Calculated properties

* hydroxylated monoclinic HfO2(-111) surface (2.3 terminal OH/nm², 2.3 bridging OH/nm²), surface Hf atom (bonded to 6 O, and to N of the adsorbate; 1.5 Å below the adsorbate-free surface's top heavy atom; one of 2 alike) beside intact adsorbed Sn(NMe2)4, adsorbed at an areal density of 0.76/nm²: HSE06 ΔSCF on r2SCAN+rVV10 geometries (remark: its lab check passed, but had no case like this; its calibration, in a metal, may not carry over; at best metastable, as a reacted form is lower; less sure for a transition metal in a compound) Hf 4f7/2 binding energy (referenced to the vacuum level of the adsorbate-free surface, calibrated to one measured line) 21.30 eV